compound & system & functional & remark & result \\
\hline
clean copper (111) surface & reaction [CH3O3S]* + Ru(tmm)(CO)3 → [CH3O3S]Ru(tmm)(CO)2* + CO (Ru(tmm)(CO)3 = tricarbonyl(trimethylenemethane)ruthenium) at a full inhibitor layer of methanesulfonic acid (bound by MeSO3H → CH3SO3* + ½ H2; 5.4 per nm²), less one molecule per cell,, 1.48 nm² slab cell, gas phase at 10 Pa & transition-state theory on r2SCAN+rVV10 & not checked against measurements; the reference layer relaxed to a lower form; with estimated vibrations & log10(r$_{net}$ / s⁻¹) per site at 150 °C, competing reactions neglected -15.7; log10(r$_{net}$ / s⁻¹) per site at 250 °C, competing reactions neglected -12.9; log10(r$_{net}$ / s⁻¹) per site at 350 °C, competing reactions neglected -11.0 \\
amorphous HfO$_{2}$ surface with an OH density of 6.7 nm⁻² & reaction O-[C3H9Si]* + ZrCp(NMe2)3 → O-Zr(C5H5)(NMe2)2* + [C3H9Si]NMe2 (ZrCp(NMe2)3 = (cyclopentadienyl)tris(dimethylamido)zirconium) at a full inhibitor layer of (dimethylamino)trimethylsilane (bound by SiMe3(NMe2) + H* → SiC3H9* + C2H7N; 2.5 per nm²), less one molecule per cell,, 1.19 nm² slab cell, gas phase at 10 Pa & transition-state theory on HSE06-D3(BJ)//r2SCAN+rVV10 & not checked against measurements; from a constrained structure, not a true saddle; one patch of a glass that a learned potential made; with estimated vibrations & log10(r$_{net}$ / s⁻¹) per site at 150 °C, competing reactions neglected -13.7; log10(r$_{net}$ / s⁻¹) per site at 250 °C, competing reactions neglected -12.1; log10(r$_{net}$ / s⁻¹) per site at 350 °C, competing reactions neglected -11.1 \\
β-Si3N4(0001) with 6.0 OH and 6.0 NH per nm², carrying the product of O-H* + Ru(EtCp)(NC4H4) → O-Ru(EtCp)* + pyrrole & reaction Ru(EtCp)* + H2 → RuH* + EtCpH, 1.50 nm² cell, gas at 10 Pa & transition-state theory on r2SCAN+rVV10 & not checked against measurements; a spin crossing wasn't calculated; other bonds change too; the saddle may be that of another motion; the slab has a lower form; with estimated vibrations & log10(r$_{net}$ / s⁻¹) per site at 150 °C, competing reactions neglected -41.0; log10(r$_{net}$ / s⁻¹) per site at 250 °C, competing reactions neglected -32.6; log10(r$_{net}$ / s⁻¹) per site at 350 °C, competing reactions neglected -27.0; log10(r$_{net}$ / s⁻¹) per site at 450 °C, competing reactions neglected -22.9 \\
amorphous SiO$_{2}$ slab terminated by 4.1 F per nm² & reaction F* + Hf(MeCp)2Me(OMe) → Me* + Hf(MeCp)2F(OMe) (Hf(MeCp)2Me(OMe) = methoxo(methyl)bis(methylcyclopentadienyl)hafnium), 1.45 nm² slab cell, gas phase at 10 Pa & transition-state theory on rev-vdW-DF2//r2SCAN+rVV10 & this method missed its lab check on sticking probabilities; a lower path may exist; one patch of a glass that a learned potential made; the adsorbed molecule has a nearly broken bond; the slab has a lower form; with estimated vibrations & log10(r$_{net}$ / s⁻¹) per site at 150 °C, competing reactions neglected -11.5; log10(r$_{net}$ / s⁻¹) per site at 250 °C, competing reactions neglected -10.2; log10(r$_{net}$ / s⁻¹) per site at 350 °C, competing reactions neglected -9.3; log10(r$_{net}$ / s⁻¹) per site at 450 °C, competing reactions neglected -8.6 \\
clean ruthenium (0001) surface & reaction Cu(hfac)2 → Cu(hfac)* + hfac* (Cu(hfac)2 = bis(hexafluoroacetylacetonato)copper) at a full inhibitor layer of aniline (bound by aniline → C6H6N* + ½ H2; 1.9 per nm²), 1.57 nm² slab cell, gas phase at 10 Pa & transition-state theory on r2SCAN+rVV10 & not checked against measurements; from a constrained structure, not a true saddle; with estimated vibrations & log10(r$_{net}$ / s⁻¹) per site at 150 °C, competing reactions neglected 4.1; log10(r$_{net}$ / s⁻¹) per site at 250 °C, competing reactions neglected 4.0; log10(r$_{net}$ / s⁻¹) per site at 350 °C, competing reactions neglected 4.0 \\
amorphous Al$_{2}$O$_{3}$ surface with an OH density of 7.2 nm⁻² & reaction O-[C4H12NSi]* + WF6 → O-WF5* + [C4H12NSi]F at a full inhibitor layer of bis(dimethylamino)dimethylsilane (bound by SiMe2(NMe2)2 + H* → SiC4H12N* + C2H7N; 1.8 per nm²), 1.11 nm² slab cell, gas phase at 10 Pa & transition-state theory on HSE06-D3(BJ)//r2SCAN+rVV10 & not checked against measurements; an unconfirmed saddle; one patch of a glass that a learned potential made; the slab has a lower form; with estimated vibrations & log10(r$_{net}$ / s⁻¹) per site at 400 °C, competing reactions neglected -9.1; log10(r$_{net}$ / s⁻¹) per site at 550 °C, competing reactions neglected -7.6 \\
TiN(111), with a full layer of O in the places of the next N, and H on one O in three, carrying the product of O-H* + WF6 → O-WF5* + HF & reaction WF5* + H2 → WHF4* + HF, 0.93 nm² cell, gas at 10 Pa & transition-state theory on r2SCAN+rVV10 & not checked against measurements & log10(r$_{net}$ / s⁻¹) per site at 150 °C, competing reactions neglected -18.2; log10(r$_{net}$ / s⁻¹) per site at 250 °C, competing reactions neglected -14.2; log10(r$_{net}$ / s⁻¹) per site at 350 °C, competing reactions neglected -11.6; log10(r$_{net}$ / s⁻¹) per site at 450 °C, competing reactions neglected -9.6 \\
clean tungsten (110) surface & reaction HfCl4 → HfCl3* + Cl* at a full inhibitor layer of 1-octanethiol (bound by OctSH → C8H17S* + ½ H2; 6.1 per nm²), 1.48 nm² slab cell, gas phase at 10 Pa & transition-state theory on r2SCAN+rVV10 & not checked against measurements; a higher saddle may lie on the way; an unconfirmed saddle; the product can fall back, so it assumes a further step that takes 1 s; with estimated vibrations & log10(r$_{net}$ / s⁻¹) per site at 150 °C, competing reactions neglected -43.2; log10(r$_{net}$ / s⁻¹) per site at 250 °C, competing reactions neglected -37.6; log10(r$_{net}$ / s⁻¹) per site at 350 °C, competing reactions neglected -33.8 \\
hydroxylated monoclinic ZrO2(-111), with 4.5 bridging OH per nm², carrying the product of O-H* + Mo(NtBu)2(NMe2)2 → O-Mo(NtBu)2(NMe2)* + HNMe2 & reaction Mo(NtBu)2(NMe2)* + H2 → MoH(NtBu)(NHtBu)(NMe2)*, 1.33 nm² cell, gas at 10 Pa & transition-state theory on ωB97M-V//r2SCAN+rVV10 & not checked against measurements; the product can fall back, so it assumes a further step that takes 1 s; with estimated vibrations & log10(r$_{net}$ / s⁻¹) per site at 150 °C, competing reactions neglected -19.5; log10(r$_{net}$ / s⁻¹) per site at 250 °C, competing reactions neglected -15.3; log10(r$_{net}$ / s⁻¹) per site at 350 °C, competing reactions neglected -13.4; log10(r$_{net}$ / s⁻¹) per site at 450 °C, competing reactions neglected -13.1 \\
OH-terminated hexagonal La$_{2}$O$_{3}$(0001) at a coverage of 10.0 OH nm⁻² & reaction HfCl4 → HfCl3* + Cl* at a full inhibitor layer of aniline (bound by aniline + OH* → C6H6N* + H2O; 3.3 per nm²), 1.20 nm² slab cell, gas phase at 10 Pa & transition-state theory on optB88-vdW//r2SCAN+rVV10 & not checked against measurements; a surface atom is drawn up, over an unknown barrier; from a constrained structure, not a true saddle; other bonds change too; the product can fall back, so it assumes a further step that takes 1 s; the slab has a lower form; the surface has many forms, and lower ones may exist; the top may be a constrained point on the way into the layer; with estimated vibrations & log10(r$_{net}$ / s⁻¹) per site at 150 °C, competing reactions neglected -2.3; log10(r$_{net}$ / s⁻¹) per site at 250 °C, competing reactions neglected -3.3; log10(r$_{net}$ / s⁻¹) per site at 350 °C, competing reactions neglected -5.0 \\
Si(100)-(2×1), with one H on each dimer atom & reaction Si-H* + SnCl4 → Si-SnCl3* + HCl, 1.18 nm² cell, gas at 10 Pa & transition-state theory on HSE06-D3(BJ)//r2SCAN+rVV10 & r2SCAN+rVV10 missed its lab check on sticking probabilities; an approximate top, which may be no true saddle & log10(r$_{net}$ / s⁻¹) per site at 150 °C, competing reactions neglected -7.4; log10(r$_{net}$ / s⁻¹) per site at 250 °C, competing reactions neglected -5.8; log10(r$_{net}$ / s⁻¹) per site at 350 °C, competing reactions neglected -4.8; log10(r$_{net}$ / s⁻¹) per site at 450 °C, competing reactions neglected -4.0 \\
OH/H-terminated Si$_{0.5}$Ge$_{0.5}$(100) (Si-OH and Ge-H on every dimer, alternating from side to side along the row) & reaction O-H* + MoCl5 → O-MoCl4* + HCl, 1.22 nm² slab cell, gas phase at 10 Pa & transition-state theory on optB88-vdW//r2SCAN+rVV10 & r2SCAN+rVV10 missed its lab check on sticking probabilities; one random arrangement of the alloy & log10(r$_{net}$ / s⁻¹) per site at 150 °C, competing reactions neglected 4.2; log10(r$_{net}$ / s⁻¹) per site at 250 °C, competing reactions neglected 4.1; log10(r$_{net}$ / s⁻¹) per site at 350 °C, competing reactions neglected 4.1; log10(r$_{net}$ / s⁻¹) per site at 450 °C, competing reactions neglected 4.1 \\
bare cubic TaN(100), distorted & reaction Ru(dmbd)(CO)3 → C9H9O3Ru* + H* (by C-H scission, with the H going to the surface's N; Ru(dmbd)(CO)3 = tricarbonyl(2,3-dimethylbutadiene)ruthenium), 1.54 nm² slab cell, gas phase at 10 Pa & transition-state theory on rev-vdW-DF2//r2SCAN+rVV10 & this method missed its lab check on sticking probabilities; a structure isn't fully relaxed; includes a rearrangement of the surface; its electronic state is in doubt; the adsorbed molecule has a nearly broken bond; the ideal slab's distortion is peculiar to this cell; the product can fall back, so it assumes a further step that takes 1 s; with estimated vibrations & log10(r$_{net}$ / s⁻¹) per site at 150 °C, competing reactions neglected -7.6; log10(r$_{net}$ / s⁻¹) per site at 250 °C, competing reactions neglected -6.0; log10(r$_{net}$ / s⁻¹) per site at 350 °C, competing reactions neglected -4.9; log10(r$_{net}$ / s⁻¹) per site at 450 °C, competing reactions neglected -4.2 \\
amorphous MoO3 with 4.1 OH per nm² (a model of molybdenum's native oxide) & reaction C4H12NOSi* + H* → C4H13NOSi at a full inhibitor layer of bis(dimethylamino)dimethylsilane (bound by SiMe2(NMe2)2 + H* → SiC4H12N* + C2H7N; 2.0 per nm²), 1.46 nm² cell & transition-state theory on rev-vdW-DF2//r2SCAN+rVV10 & r2SCAN+rVV10 missed its lab check on layers' densities and losses; one patch of a glass that a learned potential made & log10(r$_{net}$ / s⁻¹) per site at 150 °C, competing reactions neglected -4.6; log10(r$_{net}$ / s⁻¹) per site at 250 °C, competing reactions neglected -1.2; log10(r$_{net}$ / s⁻¹) per site at 350 °C, competing reactions neglected 1.2; log10(r$_{net}$ / s⁻¹) per site at 450 °C, competing reactions neglected 2.8 \\
amorphous InGaZnO$_{4}$ surface with an OH density of 6.9 nm⁻² & reaction O-H* + RuCp2 → O-Ru(C5H5)* + CpH (RuCp2 = bis(cyclopentadienyl)ruthenium), 1.16 nm² slab cell, gas phase at 10 Pa & transition-state theory on rev-vdW-DF2//r2SCAN+rVV10 & this method missed its lab check on sticking probabilities; one patch of a glass that a learned potential made; the product can fall back, so it assumes a further step that takes 1 s; the slab has a lower form; with estimated vibrations & log10(r$_{net}$ / s⁻¹) per site at 150 °C, competing reactions neglected -16.7; log10(r$_{net}$ / s⁻¹) per site at 250 °C, competing reactions neglected -12.7; log10(r$_{net}$ / s⁻¹) per site at 350 °C, competing reactions neglected -9.9; log10(r$_{net}$ / s⁻¹) per site at 450 °C, competing reactions neglected -8.1 \\
native W oxide modelled as amorphous WO$_{3}$ at an OH density of 4.1 nm⁻², after the reaction O-H* + MoO$_{2}$Br$_{2}$ → O-MoO$_{2}$Br* + HBr & reaction MoO2Br* + H2 → (MoO2Br·H2)* (with its H-H bond parted), 1.46 nm² slab cell, gas phase at 10 Pa & transition-state theory on rev-vdW-DF2//r2SCAN+rVV10 & not checked against measurements; a spin crossing wasn't calculated; one patch of a glass that a learned potential made; the path was followed in a higher electronic state; the product can fall back, so it assumes a further step that takes 1 s; with estimated vibrations & log10(r$_{net}$ / s⁻¹) per site at 150 °C, competing reactions neglected -17.1; log10(r$_{net}$ / s⁻¹) per site at 250 °C, competing reactions neglected -13.4; log10(r$_{net}$ / s⁻¹) per site at 350 °C, competing reactions neglected -12.2; log10(r$_{net}$ / s⁻¹) per site at 450 °C, competing reactions neglected -12.1 \\
hydroxylated wurtzite ZnO(0001) (5.6 bridging OH/nm²) & reaction MoF6 → MoF5* + F*, 1.08 nm² slab cell, gas phase at 10 Pa & transition-state theory on rev-vdW-DF2//r2SCAN+rVV10 & this method missed its lab check on sticking probabilities; includes a rearrangement of the surface; other bonds change too; the polar slab has an unscreened field; the product can fall back, so it assumes a further step that takes 1 s & log10(r$_{net}$ / s⁻¹) per site at 150 °C, competing reactions neglected 3.4; log10(r$_{net}$ / s⁻¹) per site at 250 °C, competing reactions neglected 2.9; log10(r$_{net}$ / s⁻¹) per site at 350 °C, competing reactions neglected 2.6; log10(r$_{net}$ / s⁻¹) per site at 450 °C, competing reactions neglected 2.4 \\
clean rhodium (111) surface & reaction SiMe3(NMe2) → SiMe3* + NMe2* (SiMe3(NMe2) = (dimethylamino)trimethylsilane), 0.99 nm² slab cell, gas phase at 10 Pa & transition-state theory on rev-vdW-DF2//r2SCAN+rVV10 & this method missed its lab check on sticking probabilities; crowded by its periodic images; from a constrained structure, not a true saddle; its electronic state is in doubt; r2SCAN+rVV10's magnetism here may be an artefact; the product can fall back, so it assumes a further step that takes 1 s; with estimated vibrations & log10(r$_{net}$ / s⁻¹) per site at 150 °C, competing reactions neglected 3.8; log10(r$_{net}$ / s⁻¹) per site at 250 °C, competing reactions neglected 0.6; log10(r$_{net}$ / s⁻¹) per site at 350 °C, competing reactions neglected -1.8; log10(r$_{net}$ / s⁻¹) per site at 450 °C, competing reactions neglected -3.4 \\
clean cobalt (0001) surface & reaction C2H5O* → C2H4O + H* at a full inhibitor layer of ethanol (bound by EtOH → C2H5O* + ½ H2; 5.4 per nm²), lateral cell area: 1.47 nm² & transition-state theory on optB88-vdW//r2SCAN+rVV10 & r2SCAN+rVV10 missed its lab check on layers' densities and losses; the loss may only thin the layer & log10(r$_{net}$ / s⁻¹) per site at 150 °C, competing reactions neglected 2.0; log10(r$_{net}$ / s⁻¹) per site at 250 °C, competing reactions neglected 4.2; log10(r$_{net}$ / s⁻¹) per site at 350 °C, competing reactions neglected 5.6; log10(r$_{net}$ / s⁻¹) per site at 450 °C, competing reactions neglected 6.7 \\